Calculated properties

YLuNi$_4$Sb$_2$ (space group P-3m1, trigonal), 2 + 2 superlattice by AM05 => density of states within about 0.4 eV of the Fermi energy 0.628 states/eV per atom
VPt$_4$ (space group I4/m, tetragonal) by PBEsol => density of states within about 0.4 eV of the Fermi energy 1.136 states/eV per atom
Ti$_6$TaNb (space group P2$_1$/m, monoclinic), 2 + 2 superlattice by PBEsol => density of states within about 0.4 eV of the Fermi energy 1.333 states/eV per atom
fluorite-type platinum dialuminide by LDA (VWN) => density of states within about 0.4 eV of the Fermi energy 0.394 states/eV per atom
La2Au2AlInGa4 (space group Pmm2), 1 + 1 superlattice by HISS => density of states within about 0.4 eV of the Fermi energy 0.211 states/eV per atom
NiPtZn$_6$ (space group P4/mmm, tetragonal), 1 + 1 superlattice by r2SCAN => density of states within about 0.4 eV of the Fermi energy 0.255 states/eV per atom
Pd2In3Ga (space group Pn-3m) by r2SCAN (remark: doubtful) => density of states within about 0.4 eV of the Fermi energy 0.322 states/eV per atom
PtAuAl (space group Cmmm, orthorhombic), 1 + 1 superlattice by HSE06 => density of states within about 0.4 eV of the Fermi energy 0.241 states/eV per atom, Hill-averaged shear modulus G$_H$ 39.12 GPa, Hill-averaged Young's modulus 109.0 GPa, Hill-averaged Poisson ratio 0.392, longitudinal acoustic velocity (polycrystalline average) 3.841 km s⁻¹, polycrystalline transverse sound velocity 1.617 km s⁻¹
A15 V$_3$Al by HSE06 => density of states within about 0.4 eV of the Fermi energy 1.065 states/eV per atom
L12 PtCu$_3$ by r2SCAN-L => density of states within about 0.4 eV of the Fermi energy 0.437 states/eV per atom
Nb$_2$Te$_2$Se (space group C2/m, monoclinic) by GAM => density of states within about 0.4 eV of the Fermi energy 0.426 states/eV per atom
Fe$_2$Pd$_4$CuAg (space group P4/mmm, tetragonal), 1 + 1 superlattice by v2-sregTM => density of states within about 0.4 eV of the Fermi energy 0.636 states/eV per atom, spin polarisation in the vicinity of the Fermi level -51.43 %, max. atomic spin moment m$_s$ 3.057 Bohr magnetons
Mg$_2$Y$_3$Al (space group P-3m1, trigonal) by HSE06 => density of states within about 0.4 eV of the Fermi energy 0.655 states/eV per atom
Zr$_4$SiGe (space group P4/nbm, tetragonal), 1 + 1 superlattice by BLYP => density of states within about 0.4 eV of the Fermi energy 0.591 states/eV per atom
Cr2CN (space group P-6m2), 1 + 1 superlattice by LDA => density of states within about 0.4 eV of the Fermi energy 0.520 states/eV per atom
Nb$_2$Pd$_3$Pt$_3$ (space group Pmmm, orthorhombic), 1 + 1 superlattice by r2SCAN+D3(BJ) => density of states within about 0.4 eV of the Fermi energy 0.468 states/eV per atom
FePtAuCu (space group I-4m2, tetragonal) by LDA => density of states within about 0.4 eV of the Fermi energy 0.808 states/eV per atom, spin polarisation in the vicinity of the Fermi level -70.64 %, max. atomic spin moment m$_s$ 3.030 Bohr magnetons
MoSi2-type Au2Al (space group I4/mmm) by PBEsol => density of states within about 0.4 eV of the Fermi energy 0.238 states/eV per atom
MgZnPb$_2$Bi$_4$ (space group P4/mmm, tetragonal), 1 + 1 superlattice by PBEsol+D3(BJ) => density of states within about 0.4 eV of the Fermi energy 0.505 states/eV per atom
ZrNb2N (space group P4/nmm) by AM05 => density of states within about 0.4 eV of the Fermi energy 0.798 states/eV per atom
Au3RhTiHf (space group P4mm), 2 + 2 superlattice by PBEsol => density of states within about 0.4 eV of the Fermi energy 0.566 states/eV per atom
IrPtSi$_2$ (space group Pmc2$_1$, orthorhombic), 1 + 1 superlattice by PBEsol => density of states within about 0.4 eV of the Fermi energy 0.164 states/eV per atom
Ba3Ca3S5 (space group Cm), 1 + 1 superlattice by r2SCAN => density of states within about 0.4 eV of the Fermi energy 0.337 states/eV per atom
TaNbN$_2$ (space group Pmma, orthorhombic), 1 + 1 superlattice by HSE06 => density of states within about 0.4 eV of the Fermi energy 0.129 states/eV per atom